Computed values

Within HSE06, OsSiS in Pmn21 is found to have a computed least direct gap of 1.81 eV, a computed band gap with spin-orbit coupling of 1.23 eV, a density of 9.20 g/cm³ and an energy above competing phases of 105 meV/atom. Cs2CdGeTe4 in C2 was studied in r2SCAN+rVV10, where its change of the mean refractive index with pressure equals 152.66 10⁻³ per GPa, its largest stress-optic coefficient equals 123.25 per TPa, its largest acousto-optic figure of merit for longitudinal sound equals 1091.3 10⁻¹⁵ s³/kg and its largest Brillouin figure n⁷p²/ρv equals 5719 10⁻⁹ m² s/kg.